Computed values

crystal, symmetry, system, functional, remark, result
TaMo3S7Te, #156, -, optB88-vdW, -, electronic density of states near the Fermi level (within about 0.4 eV) 0.227 states/eV per atom
Hg3Bi3Te5Se, #8, -, PBEsol, -, electronic density of states near the Fermi level (within about 0.4 eV) 0.387 states/eV per atom
WTiSi2C4, #156, ordered P3m1 structure with 40% unlike-atom pairs, rSCAN, "doubtful: the average over energy may be far from the value at the Fermi level itself, and can even change the other way", electronic density of states near the Fermi level (within about 0.4 eV) 0.252 states/eV per atom
CaNi2Pd2Al6, Amm2, -, PBEsol, -, electronic density of states near the Fermi level (within about 0.4 eV) 0.391 states/eV per atom
KRb2Pb2Cl8, #2, -, r2SCAN, "doubtful: the average over energy may be far from the value at the Fermi level itself, and can even change the other way", electronic density of states near the Fermi level (within about 0.4 eV) 0.278 states/eV per atom
Mg3CdHf4Ni6, #6, fixed Mg3CdHf4Pt6 cell, rVV10, "doubtful: the average over energy may be far from the value at the Fermi level itself, and can even change the other way", electronic density of states near the Fermi level (within about 0.4 eV) 0.807 states/eV per atom
Ag8Al3Ga3, #6, ordered Pm structure with 29% unlike-atom pairs, PBEsol, -, "electronic density of states near the Fermi level (within about 0.4 eV) 0.284 states/eV per atom; E_rel (reference: Pm ordering, 67% unlike pairs) -2.935 meV/atom"
Sr3Ta2TiO9, #164, uniaxial [11-20] strain of -0.8%, LDA, -, "electronic density of states near the Fermi level (within about 0.4 eV) 0.205 states/eV per atom; total energy per atom referenced to zero strain 0.620 meV/atom; uniaxial stress (+ tensile, − compressive) -2.053 GPa"
Ir2Ga5, #15, "-3% [010] uniaxial strain, lateral dimensions fixed", HSE03, -, "electronic density of states near the Fermi level (within about 0.4 eV) 0.147 states/eV per atom; total energy per atom referenced to zero strain 11.03 meV/atom; uniaxial stress (+ tensile, − compressive) -7.465 GPa"
RuCo3NiAg3, #1, ordered P1 structure with 43% unlike-atom pairs, PBEsol, -, "electronic density of states near the Fermi level (within about 0.4 eV) 1.037 states/eV per atom; near-EF spin polarization -49.12 %; largest single-site spin moment (m_max) 1.808 Bohr magnetons; E_rel (reference: P1 ordering, 40% unlike pairs) -0.193 meV/atom"
HfZr2VN4, #5, -, HSE06, -, electronic density of states near the Fermi level (within about 0.4 eV) 0.198 states/eV per atom; near-EF spin polarization -12.77 %; largest single-site spin moment (m_max) 2.042 Bohr magnetons
Ni2GaSnAl, #11, -, r2SCAN, -, electronic density of states near the Fermi level (within about 0.4 eV) 0.233 states/eV per atom; relative energy E_rel (reference: P2/m ordering) 6.101 meV/atom